Simulation summary

K2 S2 Te1 [Cmc2₁], start: r²SCAN by G₀W₀@r2SCAN => minimum direct gap from r²SCAN-based G₀W₀ 2.42 eV, energy of the minimum direct gap above Eg in r²SCAN-based G₀W₀ 0.07 eV
Ac1 H3 Ru1 [Pm3̄m] by DFT-r2SCAN => heat of formation -0.41 eV/atom
BaCoPtGe2 [I-4m2] by DFT-PBEsol => ρ 8.83 g/cm^3, N(EF) 0.57 per eV per atom
Ba4 Cs1 Nb3 O12 [R3̄m] by DFT-r2SCAN => magnetic moment 0.00 Bohr magnetons per atom
Na3PO4 [Pmn21] by DFT-r2SCAN => high-frequency relative permittivity 2.17, lowest optical phonon frequency 79 1/cm, highest zone-centre vibrational frequency including the LO shift 1095 1/cm, inverse effective dielectric constant (1/ε∞ − 1/ε_0) 0.239
Cd2ScTaO6 [P21/c] by DFT-r2SCAN => atomic volume 12.0 Å³/atom
Cu2NiSn [F-43m] by DFT-r2SCAN => ρ 9.41 g/cm^3, formation energy with respect to competing phases 97 meV atom⁻¹, energy of cohesion 3.93 eV/atom, N(EF) 0.36 per eV per atom
Ge1 O4 Pt1 [Fdd2], temperature: 300, grain: 20 by DFT-r2SCAN => largest eigenvalue of κ_lat (r2SCAN, phonon BTE, T = 300 K) 31.64 W m⁻¹ K⁻¹, lattice contribution to the thermal conductivity at 300 K (directional average, single isotope per element, r2SCAN + BTE) 23.74 W m⁻¹ K⁻¹, four-phonon scattering fraction for heat-carrying modes at 300 K from the Boltzmann transport equation with r2SCAN 10 %, mean free path above which phonons carry half of the heat at 300 K (Boltzmann transport, r²SCAN) 50.1 nm